First-principles data

the gas-phase dissociative ionization e⁻ + TaOI → TaO⁺ + I + 2 e⁻ / PBE0-D3(BJ)//ωB97X-D3(BJ) (remark: not checked against measurements; includes a large, rough spin-orbit shift; a ground state's spin is unsure) / 0 K thermochemical threshold energy: 10.95 eV
Ru(0001) slab with an ordered (2×2) overlayer of O adatoms in threefold hcp positions (¼ monolayer), Ti atom (in ITi; bonded to I, and to 2 O and 2 Ru of the surface) of reacted TiI4 (split into ITi (on O and Ru) and 3 × I (on Ru)), areal coverage of 0.99 per square nanometer / RPBE ΔSCF on r2SCAN+rVV10 geometries (remark: its lab check passed, but had no case like this; its calibration, in a metal, may not carry over; other products may be lower; less sure for a transition metal in a compound) / BE(Ti 2p3/2) relative to the Fermi edge with single-line experimental calibration: 454.74 eV
the aqueous cleavage of the Si-O bond of Si(OH)2-O in the ring Si(OH)2O(SiH2O)3 (a cluster model of SiO2) by water, 3 further explicit waters, in pure water, associative path / PBE0-D3(BJ)/SMD//B3LYP-D4 (remark: this method missed its lab check) / Gibbs free energy of activation ΔG‡ at 25 °C for the greatest climb from the reactants or any previously reached minimum: 84.3 kJ mol⁻¹ / log10 of the reaction rate per bond in 1/s from the Eyring equation for pure water at 25 °C: -2.0
amorphous Al2O3 surface bearing 7.2 OH groups per nm², reaction O-H* + IiPr → O* and (IiPr·H)* (IiPr = 1,3-diisopropylimidazol-2-ylidene), 2.22 nm² periodic slab model / r2SCAN+rVV10 (remark: not checked against measurements; one patch of a glass that a learned potential made; the path is probably at a poor site; the slab has a lower form) / ΔE_rxn (separated reactants → adsorbed products): -1.87 eV
baddeleyite (ZrO2), O monovacancy, global-minimum configuration found for each charge state / DFT-HSE06 (remark: not checked against measurements) / P_min (q = 0), lowest principal value of the elastic dipole tensor Pij (P > 0 for expansion): -2.2 eV / second-largest principal component of the elastic dipole tensor for charge state 0 (positive if the defect expands the lattice): -0.2 eV / highest principal component of the elastic dipole tensor, P_max (charge state 0, positive for expansion of the host): 0.1 eV
reaction NH3* + Br* → NH2* + HBr* on Si-terminated ZrSi2(021) (axes c < a < b) / rev-vdW-DF2 (remark: this method missed its lab check) / E_act vs. separately adsorbed reactants: 1.34 eV
gaseous IrO2Cl2, name: dichlorodioxoiridium / ωB97X-D3(BJ) / Hirshfeld charge on Ir: 0.62 e / Hirshfeld charge on each O atom: -0.21 e / Hirshfeld charge on each Cl atom: -0.10 e / integrated spin density on the Ir atom (Hirshfeld partitioning): 0.35 / unpaired spin population on each oxygen from Hirshfeld analysis: 0.35 / unpaired spin population on each chlorine from Hirshfeld analysis: -0.03
SrAu2Al2 in P4/nmm, relaxed using the r2SCAN functional / r2SCAN + spin-orbit coupling / ρλ along the a axis at constant λ: 11.5 ×10⁻¹⁶ Ω m² / ρ₀λ product along c (constant mean free path approximation): 39.5 ×10⁻¹⁶ Ω m² / ratio λ/⟨σ⟩ of mean free path to direction-averaged conductivity (constant λ): 15.1 ×10⁻¹⁶ Ω m²
β-Si3N4 in P63/m, interstitial H, charge +1 / DFT-r2SCAN / nearest-neighbor H–N distance: 1.08 Å / bond-stretching force constant k between H and its nearest N neighbor: 19.4 eV/Å² / d(H–N) for the 2nd closest N atom: 1.63 Å / bond-stretching force constant between hydrogen and its 2nd closest nitrogen atom: -2.4 eV/Å² / d(H–Si) for the 3 closest Si atoms: 2.20 Å / H–Si bond-stretching force constant (3 nearest Si neighbours): 3.3 eV/Å²
gaseous Pd(acac)2⁻, doublet, anion of: bis(acetylacetonato)palladium / ωB97X-D3(BJ) / Pd–O distance (center to ligand): 2.216 Å / θ_min(O–Pd–O): 86 degrees / maximum O–Pd–O valence angle: 180 degrees
bare Cu(111) surface, C atom (bonded to 3 H and N; one of 2 alike) of intact adsorbed SiMe3(NMe2), areal coverage of 1.14 per square nanometer / PBEsol ΔSCF on r2SCAN+rVV10 geometries (remark: not checked against measurements) / C 1s BE shift from C attached to 3 H and one N in TMSDMA vapor, after addition of the adsorbate-free substrate's work function: -0.78 eV
amorphous ZrO2 on an amorphous Al2O3 substrate, O atom (bonded to 4 Zr at 2.08 to 2.73 Å; 1.8 Å into the amorphous ZrO2 from the interface) in a stack / DFT-HSE06 (remark: one small model of the interface) / net charge on O from ground-state IAO population analysis: -0.82 e
HfF4(100), reaction Hf(acac)* + 3 F* → Hf vacancy + HfF3(acac)(g) at a top Hf atom (originally bonded to 6 F), in-plane supercell area: 1.52 nm2 / ωB97M-V//r2SCAN+rVV10 (remark: not checked against measurements) / energy change on desorption of the etch product: 4.66 eV
zinc-blende Ge0.5Si0.5, F interstitial / DFT-r2SCAN / nearest-neighbour distance dNN of F (neighbour: Si), charge +1: 1.71 Å
pristine Co(0001), reaction MoO2Cl2 → MoOCl2* + O* at a full inhibitor layer of (dimethylamino)trimethylsilane (bound by SiMe3(NMe2) → SiC5H14N* + ½ H2; 2.0 per nm²), less one molecule per cell,, cell footprint 1.47 nm², gas pressure set to 10 Pa / transition-state theory on optB88-vdW//r2SCAN+rVV10 (remark: not checked against measurements; with estimated vibrations) / log k (base 10, k in s⁻¹) for the surface reaction from the adsorbed state at 400 °C: 9.0
amorphous SiO2 bearing 4.1 OH groups per square nanometer, surface O atom (bonded to 2 Si, and to Hf of the adsorbate; 0.7 Å below the adsorbate-free surface's top heavy atom) beside intact adsorbed Hf(NEtMe)4, areal coverage of 0.69 per square nanometer / r2SCAN ΔSCF on r2SCAN+rVV10 geometries (remark: its lab check passed, but had no case like this; one small patch, and a learned potential made the glass; the surface is metastable, as it has a lower form; at best metastable, as a reacted form is lower) / O 1s binding energy (referenced to the vacuum level of the adsorbate-free surface, calibrated to one measured line): 537.37 eV / O 1s BE shift from the substrate signal: -0.83 eV / initial-state contribution to the substrate-referenced oxygen 1s binding-energy shift: -0.28 eV / final-state component of the O 1s CLS (referenced to the substrate line): -0.55 eV
amorphous In-Ga-Mg oxide (In:Ga:Mg = 1:1:1) / DFT-r2SCAN (remark: a learned potential made the glass; not checked against measurements) / percentage of In atoms with coordination number 4: 4 % / percentage of In atoms with coordination number 5: 52 % / percentage of In atoms with coordination number 6: 43 % / percentage of In atoms with coordination number 7: 1 %
bcc-Mo(110)/fcc-Cu(111) interface at an interfacial Cl coverage of 7.8 atoms nm⁻², stack order bottom → top, 11:14 coincidence-lattice match, strained by at most 1.7%, twist angle 4° between consecutive crystals' close-packed rows / DFT-r2SCAN (remark: an idealized interface) / average Bader charge per Cl atom in the interlayer: -0.59 e / minimum Cl–Cu separation: 2.21 Å / minimum Cl–Mo separation: 2.40 Å
single Mo adatom on the Ta_0.75Ru_0.25 top layer of Ta(110) / transition-state theory on r2SCAN+rVV10 (remark: not checked against measurements; a lower route may have been missed; a lower site may have been missed; the added element's arrangement is assumed) / single-path hopping rate in the most favorable direction at 25 °C: 1.5e-10 s⁻¹ / single-path hopping rate in the most favorable direction at 100 °C: 5.3e-06 s⁻¹ / single-path hopping rate in the most favorable direction at 250 °C: 0.79 s⁻¹ / single-path hopping rate in the most favorable direction at 400 °C: 590 s⁻¹
a 6-atom Au cluster on monolayer MoS2, lowest form found, unreacted with the surface / rev-vdW-DF2 (remark: the same calculation in r2SCAN+rVV10 missed its lab check) / Eb/n relative to isolated adatoms (positive = attractive): 1.37 eV / single-atom removal energy, referenced to an isolated adatom on the surface: 2.11 eV / energy per atom above the bulk-metal reference: 1.10 eV / cohesive energy per atom of the adsorbed cluster, including its bonding to the surface, vs. free atoms (positive = bound): 2.27 eV / energy to split into supported clusters of 4 and 2 atoms: 1.49 eV / energy to split into supported clusters of 3 and 3 atoms: 2.30 eV
F-for-O substitution in amorphous In-Ga oxide with 2 In to every 1 Ga, O site with Ga–O = 1.81 Å and In–O = 2.14, 2.28 Å before defect formation, EF = E_CBM, chemical potentials from ½F2 and ½O2 / DFT-HSE06 (remark: a learned potential made the glass; not checked against measurements; one site in one model) / defect formation energy, q = +1: -1.57 eV / defect formation energy, q = -1: 1.57 eV
interstitial H in amorphous In-Ga oxide (In:Ga = 1:5), mean over 4 sites with 1 In + 2 Ga around the hydroxyl's O, Fermi level at the conduction band minimum, against ½H2 / DFT-HSE06 (remark: a learned potential made the glass; not checked against measurements) / defect formation energy, q = +1: -0.08 eV
β-ZrF4(100) slab, reaction ZrCl3* + F* → Zr vacancy + ZrFCl3(g) at a top Zr atom (originally bonded to 6 F), in-plane supercell area: 1.54 nm2 / r2SCAN+rVV10 (remark: not checked against measurements; a state may be metastable) / energy change on desorption of the etch product: 2.85 eV
symmetric Σ7 (321)[-111] tilt grain boundary in NiAl (CsCl structure) decorated with S on Al sites, 1.09 solute atoms/nm² / DFT-r2SCAN / minimum S–Ni separation: 2.26 Å / minimum S–Al separation: 2.57 Å / normal expansion relative to the clean grain boundary: 0.02 Å